Computed values

When PdSi (palladium monosilicide) (space group P2<sub>1</sub>3) is calculated with r2SCAN, the formation energy per atom is -0.3 eV/atom. Experiment gives PdSi (Pnma) a formation enthalpy of -54 kJ/mol.